Computed values

orthorhombic AgErBaSe3 (#63) | r2SCAN+rVV10 | rms displacement at 298 K (Er, a) 0.089 Å | rms displacement at 298 K (Er, b) 0.100 Å | rms displacement at 298 K (Er, c) 0.088 Å | rms displacement at 298 K (Se, a) 0.095 Å | rms displacement at 298 K (Se, b) 0.099 Å | rms displacement at 298 K (Se, c) 0.096 Å
Tl2SrO4 (Pnma) | r²SCAN | rms displacement at 298 K (Tl, a) 0.081 Å | rms displacement at 298 K (Tl, b) 0.076 Å | rms displacement at 298 K (Tl, c) 0.075 Å | rms displacement at 298 K (Sr, a) 0.088 Å | rms displacement at 298 K (Sr, b) 0.079 Å | rms displacement at 298 K (Sr, c) 0.086 Å
tetragonal Gd2VO8As (#119) | r²SCAN | rms displacement at 298 K (O, c) 0.085 Å | rms displacement at 298 K (O, perpendicular to c) 0.101 Å
orthorhombic MnMg2O4 (#65) | r2SCAN+U | rms displacement at 298 K (Mg, a) 0.072 Å | rms displacement at 298 K (Mg, b) 0.076 Å | rms displacement at 298 K (Mg, c) 0.063 Å | rms displacement at 298 K (Mn, a) 0.059 Å | rms displacement at 298 K (Mn, b) 0.051 Å | rms displacement at 298 K (Mn, c) 0.048 Å